crystal; symmetry; case; functional; remark; result
LaCuAuGa2; I-4m2; -; DFT-r2SCAN; -; DOS within ~0.2 eV of EF 0.540 states/eV per atom
HfZrVSe6; R3; -; rVV10; -; "DOS within ~0.2 eV of EF 0.560 states/eV per atom; electron spin polarization in an energy window around EF 79.19 %; largest atomic spin magnetic moment 1.319 μ_B"
W2MoPt; R-3m; -; DFT-PBEsol; -; "DOS within ~0.2 eV of EF 0.864 states/eV per atom; mean Fermi velocity ⟨vF⟩ 4.182 10⁵ m/s"
ordered Cd₀.₇₅Zn₀.₂₅S₀.₇₅Se₀.₂₅; P4/mmm, no. 123; -; SOGGA; -; DOS within ~0.2 eV of EF 0.198 states/eV per atom
Al₃PtTi₂; Cmmm, no. 65; +4.5% shear strain between [100] and [010]; TM; -; DOS within ~0.2 eV of EF 0.674 states/eV per atom
NiPtCo₂; Amm2, no. 38; -3% biaxial strain in the (100) plane; DFT-PBEsol; doubtful: the average over energy may be far from the value at the Fermi level itself, and can even change the other way; "DOS within ~0.2 eV of EF 0.968 states/eV per atom; electron spin polarization in an energy window around EF -67.66 %"
CoNb₄Zr; P4/mmm, no. 123; -; LDA (VWN); -; DOS within ~0.2 eV of EF 1.288 states/eV per atom
Pd₆SbTe₂; I4mm, no. 107; -; DFT (LDA); -; DOS within ~0.2 eV of EF 0.567 states/eV per atom